First-principles data

- zinc silicate-II: HSE total magnetic moment per atom 0.00 μ_B/atom
- RbAgZrS3 [Cmcm]: r²SCAN bulk modulus K 39 GPa
- In<sub>2</sub>SeS<sub>2</sub> [Fddd], Cl<sub>S</sub> defect: derived from HSE06, and from a hydrogen-like model (on r2SCAN's band mass), and from the study of a defect (r2SCAN, against HSE06's band edges) formation energy of the donor in its ionized state for E<sub>F</sub> at the bottom of the conduction band 0.28 eV
- Ti<sub>2</sub>N<sub>3</sub>H<sub>2</sub> [R-3m]: r2SCAN+D4 ρ 3.89 g/cm³, decomposition energy (negative if stable) 99 meV per atom, electronic density of states at the Fermi level N(E<sub>F</sub>) 0.19 per eV per atom
- As<sub>6</sub>S<sub>5</sub> [P1]: r2SCAN+rVV10 formation enthalpy -0.12 eV atom⁻¹
- HfTi<sub>2</sub>C<sub>2</sub> [P-3m1]: r²SCAN shear modulus 65 GPa, Young's modulus 171 GPa
- L10 FePd [P4/mmm], (110) surface: r²SCAN vacuum work function 4.50 eV
- GdCu<sub>8</sub>Cd<sub>3</sub>AlSn<sub>3</sub>Se<sub>4</sub>S<sub>12</sub> [Pm]: r²SCAN ρ 5.00 g/cm³, decomposition energy (negative if stable) 57 meV per atom, cohesive energy 3.69 eV atom⁻¹